First-principles data

HSE06 with spin–orbit coupling gives electrons in Mg6Bi2PN (Fm-3m) a Seebeck coefficient at 600 K (doping 1e+18 per cm³) of -493 μV/K, a Seebeck coefficient at 600 K (doping 1e+19 per cm³) of -306 μV/K and a Seebeck coefficient at 600 K (doping 1e+20 per cm³) of -143 μV/K. r2SCAN+rVV10 and r2SCAN predicts that molybdenum dibromide dioxide (Cc) (remark: signs depend on the cell's orientation) has a piezoelectric strain coefficient (d11) of -1.3 pC/N, a piezoelectric strain coefficient (d12) of -7.7 pC/N, a piezoelectric strain coefficient (d13) of 11.7 pC/N, a piezoelectric strain coefficient (d15) of -3.4 pC/N, a piezoelectric strain coefficient (d24) of -2.3 pC/N and a piezoelectric strain coefficient (d26) of 0.5 pC/N. HSE06 with spin–orbit coupling predicts that Ba2ZnAs2 (Ibam) has a undoped conductivity over relaxation time (600 K) of 0.00017 ×10¹⁸ per Ω m s and a undoped conductivity over relaxation time (900 K) of 0.012 ×10¹⁸ per Ω m s. HSE06 with spin–orbit coupling gives electrons in LaH3 (Fm-3m) a highest power factor over relaxation time (300 K) of 28 ×10¹⁰ W/(m K² s), a highest power factor over relaxation time (600 K) of 91 ×10¹⁰ W/(m K² s) and a highest power factor over relaxation time (900 K) of 160 ×10¹⁰ W/(m K² s). HSE06 with spin–orbit coupling gives electrons as charge carriers in cadmium chloride (R-3m) a Seebeck coefficient at 300 K (doping 1e+18 per cm³) of -366 μV/K, a Seebeck coefficient at 300 K (doping 1e+19 per cm³) of -179 μV/K and a Seebeck coefficient at 300 K (doping 1e+20 per cm³) of -53 μV/K. r2SCAN predicts that TbRh2Ge2 (I4/mmm) has a rms displacement along one axis at 298 K (Tb) of 0.084 Å, a rms displacement along one axis at 298 K (Rh) of 0.069 Å and a rms displacement along one axis at 298 K (Ge) of 0.071 Å. r2SCAN gives Ca3SF3 (R-3) (for T = 300 K) a lattice thermal conductivity of 4.2 W/(m K), an isotopically pure lattice thermal conductivity of 4.2 W/(m K), a lattice thermal conductivity in 100 nm grains of 3.3 W/(m K), a lattice thermal diffusivity of 2.0 mm²/s, an isochoric heat capacity of 2.06 MJ/(m³ K) and a heat capacity weighted anharmonic linewidth percent of frequency of 2.4. r2SCAN with spin–orbit coupling predicts that holes in NaBS2 (R-3c) has a Seebeck coefficient at 300 K (doping 1e+18 per cm³) of 507 μV/K, a Seebeck coefficient at 300 K (doping 1e+19 per cm³) of 312 μV/K, a Seebeck coefficient at 300 K (doping 1e+20 per cm³) of 145 μV/K and a Seebeck coefficient at 300 K (doping 1e+21 per cm³) of 51 μV/K. r2SCAN predicts that Pd3Tl2S2 (R-3m) has a root mean square Fermi speed of 0.37 ×10⁶ m/s, a coupling weighted logarithmic mean phonon energy of 8.5 meV, a coupling weighted root mean square phonon energy of 15 meV, a lambda times mean square phonon energy of 96 meV², a phonon energy below which half of lambda lies of 8.1 meV and a highest phonon energy of 43 meV. r2SCAN and r2SCAN+rVV10 predicts that Zn3BeTe4 (P-43m) has a static permittivity of 9.8. r2SCAN predicts that Cs2Al2As2O7 (Imm2) has a vibrational free energy (50 K) of 66 meV/atom, a vibrational free energy (100 K) of 62 meV/atom, a vibrational free energy (200 K) of 47 meV/atom, a vibrational free energy (298 K) of 25 meV/atom, a vibrational free energy (600 K) of -80 meV/atom and a vibrational free energy (1000 K) of -274 meV/atom. r2SCAN predicts that zincblende gallium nitride (F-43m) has a mean on site force constant (Ga) of 303 N/m and a mean on site force constant (N) of 311 N/m.